Task: estimate the r²SCAN+rVV10//rev-vdW-DF2 result for the reaction MoCpN* → Mo(Cp)* + N* on Mo(111) (remark: this method puts whole depositions too far uphill).
Answer: reaction energy at infinite separation of the adsorbed species -0.40 eV

Task: estimate the optB88-vdW//r²SCAN+rVV10 result for the reaction [C6H17N2Si]* + Ru(PhEt)(Et-chd) → [C6H17N2Si]Ru(PhEt)* + Et-chd (Ru(PhEt)(Et-chd) = (1-ethyl-1,4-cyclohexadiene)(ethylbenzene)ruthenium) at a full inhibitor layer of bis(dimethylamino)dimethylsilane (bound by SiMe2(NMe2)2 → SiC6H17N2* + ½ H2; 1.9 per nm²) on Ru(0001) (clean surface) (lateral cell area: 1.57 nm²) (remark: not checked against measurements; the separated products may be too high).
Answer: reaction energy including product desorption, relative to the separated reactants 1.77 eV

Q: What does r²SCAN+rVV10//rev-vdW-DF2 give for HI* → H* + I* on the Si-terminated (011) facet of RhSi (MnP structure type, axes b < a < c) (remark: not checked against measurements)?
A: The reaction energy at infinite separation of the adsorbed species is -1.37 eV.

Q: What does r²SCAN+rVV10//rev-vdW-DF2 give for the reaction Mo(NH)Cl3* → MoCl3* + NH* on Mo/N-terminated β-Mo2N(001) (remark: this method puts whole depositions too far uphill; the program warned about an electronic state)?
A: The reaction energy at infinite separation of the adsorbed species is 0.46 eV.

Task: estimate the optB88-vdW//rev-vdW-DF2 result for the surface reaction CH3CH2OH_ads → CH2CH2OH_ads + H_ads on single-crystal Rh(111) (remark: not checked against measurements).
Answer: reaction energy at infinite separation of the adsorbed species 0.05 eV

Q: What does optB88-vdW//rev-vdW-DF2 give for the surface dissociation step SiCl4* + * → SiCl3* + Cl* on Co/Si-terminated CoSi2(110) (remark: not checked against measurements)?
A: The reaction energy at infinite separation of the adsorbed species is -0.89 eV.

Q: What does rev-vdW-DF2 give for dissociation of adsorbed CH3CH2C into CH3CHC* and H* on Al-terminated Al3Ta(110) (remark: not checked against measurements)?
A: The reaction energy at infinite separation of the adsorbed species is 0.46 eV.

Task: estimate the optB88-vdW//rev-vdW-DF2 result for CH2CHCH2NC* dissociation to CH2CHCHNC* + H* on Ni-terminated δ-Ni2Si(100) (cell axes ordered b < a < c) (remark: not checked against measurements).
Answer: reaction energy at infinite separation of the adsorbed species 0.40 eV

Task: estimate the rev-vdW-DF2//r²SCAN+rVV10 result for the reaction [C6H6N]* + Ru(tmm)(CO)3 → [C6H6N]Ru(tmm)(CO)2* + CO (Ru(tmm)(CO)3 = tricarbonyl(trimethylenemethane)ruthenium) at a full inhibitor layer of aniline (bound by aniline → C6H6N* + H*; 1.4 per nm²), less one molecule per cell, on amorphous SiO2 dried to 1.4 free OH per nm², with strained Si atoms exposed (lateral cell area: 1.45 nm²) (remark: not checked against measurements; one patch of a glass that a learned potential made; the separated products may be too high; the slab has a lower form).
Answer: reaction energy including product desorption, relative to the separated reactants 1.58 eV

Task: estimate the optB88-vdW//rev-vdW-DF2 result for the reaction Al(N(CH3)2)(iPr-amd)* → Al(N(CH3)2)* + iPr-amd* on Al/Co-terminated CoAl(110) (iPr-amd: N,N'-diisopropylacetamidinate) (remark: this method puts whole depositions too far uphill).
Answer: reaction energy at infinite separation of the adsorbed species 0.58 eV

Task: estimate the r²SCAN+rVV10 result for the reaction MoO2Cl* + H2 → MoHO2* + HCl on TiN(111), with a full layer of O in the places of the next N, and H on one O in three, carrying the product of O-H* + MoO2Cl2 → O-MoO2Cl* + HCl (0.93 nm² cell) (remark: not checked against measurements).
Answer: reaction energy including product desorption, relative to the separated reactants 1.40 eV

Task: estimate the r²SCAN+rVV10 result for the reaction SnCl2(g) → SnCl2* (addition to dangling bonds; the Sn atom bridges the two sites) at the two atoms of one dimer (bare Si and bare Si) on otherwise passivated Si(001)-(2×1):Cl surface (periodic cell with a 2.36 nm² cross section) (remark: not checked against measurements).
Answer: reaction energy ΔEr with respect to the isolated reactants -1.35 eV

Task: estimate the r²SCAN+rVV10 result for the reaction SiCl4 → SiCl3* + Cl* on a-Si2N2O surface with 1.7 NH2 nm⁻², 3.4 OH nm⁻² and 3.4 NH nm⁻² (lateral cell area: 1.18 nm²) (remark: not checked against measurements; its edge-sharing tetrahedra may be unusually reactive; one patch of a glass that a learned potential made; the slab has a lower form).
Answer: energy of the adsorbed products relative to the separated reactants -1.38 eV

Task: estimate the rev-vdW-DF2 result for the reaction Me-amd* + NH3* → HMe-amd* + NH2* on Ni(111) (HMe-amd: N,N'-dimethylacetamidine, Me-amd: N,N'-dimethylacetamidinate) (remark: not checked against measurements).
Answer: reaction energy at infinite separation of the adsorbed species 0.30 eV

Q: What does rev-vdW-DF2 give for the surface dissociation step CH2OH* + * → CHOH* + H* on Al/Rh-terminated RhAl(110) (remark: not checked against measurements)?
A: The reaction energy at infinite separation of the adsorbed species is 0.14 eV.

Q: What does rev-vdW-DF2 give for the surface reaction HCHO_ads → HCO_ads + H_ads on single-crystal W(110) (remark: not checked against measurements)?
A: The reaction energy at infinite separation of the adsorbed species is -0.59 eV.

Task: estimate the rev-vdW-DF2 result for the surface reaction BF3_ads → BF2_ads + F_ads on single-crystal Ir(211) (remark: not checked against measurements).
Answer: reaction energy at infinite separation of the adsorbed species 0.08 eV

Q: What does RPBE//r²SCAN+rVV10 give for the etch step *TiF2 + *F → TiF3(g) (the Ti is an adatom, and takes F from the terrace) on Ti(0001) with 3.4 F/nm² on the terrace (lateral cell area of 1.19 nm²) (remark: not checked against measurements; its electronic state is in doubt; r2SCAN+rVV10's magnetism here may be an artefact)?
A: The ΔEr for forming the adsorbed products, before they desorb is 0.54 eV and the reaction energy to the adsorbed product in its lowest form found is 0.14 eV.

Q: What does RPBE//rev-vdW-DF2 give for the dissociation of adsorbed SiClF into adsorbed SiF and adsorbed Cl on the Ru/Si-terminated (110) surface of CsCl-type RuSi (remark: not checked against measurements)?
A: The reaction energy at infinite separation of the adsorbed species is 0.65 eV.

Task: estimate the HSE06-D3(BJ)//r²SCAN+rVV10 result for the reaction H* + H* → H2(g) (recombinative desorption) at the two atoms of one dimer (Si-H and Si-H) on H-covered Si(001)-2×1, with one Ge atom just under the site (2.36 nm² cell) (remark: not checked against measurements).
Answer: energy of reaction to the separated products 2.18 eV, reaction energy, final state = products on the surface before desorption 2.10 eV and desorption energy of the gas-phase product 0.08 eV

Q: What does PBE0-D3(BJ) on r²SCAN+rVV10 geometries give for the reaction Si-N + HF → Si-F + H-N of one molecule with one Si-N bond in amorphous phase of Si3N4 (for cleavage of one 1.78 Å bond selected for a low transition-state energy, where the attacked Si has 4 N neighbors and the departing N has 3 Si neighbors, with angles of 116° and 125° to the bond at that N) (remark: the same calculation in r2SCAN+rVV10 missed its lab check on reaction energies; a learned potential made the glass; the attacked bond doesn't fully break)?
A: The reaction energy relative to the gas-phase molecule and the pristine glass (negative = exothermic) is -0.34 eV.

Task: estimate the optB88-vdW//rev-vdW-DF2 result for the reaction Al(N(CH3)3)* → Al* + N(CH3)3* on Al/Ir-terminated IrAl(110) (remark: this method puts whole depositions too far uphill).
Answer: reaction energy at infinite separation of the adsorbed species 0.40 eV

Q: What does r²SCAN+rVV10//rev-vdW-DF2 give for the reaction chain-C6* → CCCC* + C2* on Si-terminated PtSi(011) (axes b < a < c) (chain-C6: a chain of bare carbon atoms) (remark: not checked against measurements)?
A: The reaction energy at infinite separation of the adsorbed species is 0.77 eV.

Task: estimate the RPBE//rev-vdW-DF2 result for the surface reaction MoI2_ads + H_ads → MoI_ads + HI_ads on Si-terminated Mo3Si(110) (remark: this method puts whole depositions too far uphill).
Answer: reaction energy at infinite separation of the adsorbed species 1.11 eV